r2SCAN run on O vacancy with added Se near the amorphous Al2O3/amorphous InGaZnO4 interface, 0.2 Å into the amorphous InGaZnO4 from interface 1 (remark: one site in one model; includes a wider rearrangement of the stack; not checked against measurements) finished: binding energy (positive if bound) relative to a free Se atom (charge +1 before and after) = 2.05 eV